Computed values

HSE06 on r²SCAN geometries gives a Ga atom (with a share of the trapped electrons; neighbours O at 1.89, 1.90 and 2.03 Å; nearest metal In at 2.62 Å; 2.48 Å from the defect) at interstitial H (charge -1; as a hydroxyl; nearest metals Ga at 2.5 Å, Ga at 2.5 Å, Ga at 2.6 Å, Ga at 2.6 Å and Ga at 3.0 Å) in amorphous indium-gallium oxide (1:5 In:Ga) (remark: such values missed their lab check; a learned potential made the glass; metals trap two of the electrons, and in HSE06 such forms are almost never as stable as charge +1) a quadrupole interaction constant C_Q of the ⁷¹Ga nucleus of 25.8 MHz and a quadrupole asymmetry parameter η of 0.86.

LAK on r²SCAN geometries gives a Ga atom (bonded to 4 O at 1.81 to 1.92 Å) (the 3rd highest in coupling of 6 such) in amorphous gallium-zinc oxide (1:1 Ga:Zn) (defect-free, quenched sample 3) (remark: such values missed their lab check; a learned potential made the glass) a quadrupole interaction constant C_Q of the ⁷¹Ga nucleus of -12.3 MHz.

HSE06 on r²SCAN geometries gives a Ga atom (bonded to 5 O; 3.79 Å from the defect) at interstitial H (charge +1; as a hydroxyl; nearest metals Ga at 2.3 Å, Ga at 2.4 Å, Ga at 2.7 Å, Ga at 2.7 Å and Ga at 3.0 Å) in Ga<sub>2</sub>O<sub>3</sub> in the amorphous state (remark: such values missed their lab check; a learned potential made the glass; the sign means little, as η is near 1) a quadrupole interaction constant C_Q of the ⁷¹Ga nucleus of -20.9 MHz.

HSE06 on r²SCAN geometries predicts that a Ga atom (bonded to 5 O; 3.23 Å from the defect) at interstitial H (charge -1; as H on metal; nearest metals Ga at 1.7 Å, Zn at 1.7 Å, Ga at 3.0 Å, Ga at 3.1 Å and Ga at 3.2 Å) in amorphous Ga-Zn oxide (Ga:Zn = 5:1) (remark: such values missed their lab check; a learned potential made the glass; usually not the lowest form at this charge; includes a lasting rearrangement of the glass) has a quadrupole interaction constant C_Q of the ⁷¹Ga nucleus of -13.0 MHz.